First-principles data

According to PET-MAD, in a cluster expansion on structures that the potential relaxed and DFT didn't, ordered Cd0.5Zn0.5GeP2 (I-4) (pair: Cd Zn) has an anti-site defect concentration at T = 1000 K (MLIP-trained CE) of 50 % and an ordering energy from an MLIP-based cluster expansion of -2 meV/atom.
According to PET-MAD, in a cluster expansion on structures that the potential relaxed and DFT didn't, In2GaP3 (I-4m2) (pair: Ga In) has an anti-site defect concentration at T = 1000 K (MLIP-trained CE) of 66.7 % and an ordering energy from an MLIP-based cluster expansion of -3 meV/atom.